Calculated properties

Calculations on FeN [F-43m] with r2SCAN meta-GGA yield an energy above hull of 0.0 meV/atom, a cohesive energy of 4.88 eV/atom and a density of 5.30 g/cm³.